Calculated properties

| compound | case | theory | remark | zero-point vibrational energy [eV] |
|---|---|---|---|---|
| gaseous ZrCl3(hfac) | name: trichloro(hexafluoroacetylacetonato)zirconium | ωB97X-D3(BJ) | - | 1.955 |
| gaseous Sc(OH)(OiPr)2 | name: hydroxodiisopropoxoscandium | ωB97X-D3(BJ) | - | 5.691 |
| gaseous LaH(tBu)2⁺ | doublet, cation of: bis(tert-butyl)hydridolanthanum | ωB97X-D3(BJ) | - | 6.642 |
| gaseous CoCp(NCMe) | name: (acetonitrile)(cyclopentadienyl)cobalt | ωB97X-D3(BJ) | a ground state's spin is unsure | 3.606 |
| gaseous VCl3(OSiMe3)⁻ | triplet, anion of: trichloro(trimethylsiloxo)vanadium | ωB97X-D3(BJ) | - | 3.251 |
| gaseous SeMe(tBu) | name: (tert-butyl)(methyl)selenium | ωB97X-D3(BJ) | - | 4.364 |
| gaseous SiF3(hmds)⁻ | doublet, anion of: (bis(trimethylsilyl)amino)trifluorosilane | ωB97X-D3(BJ) | the ion is at best metastable | 6.492 |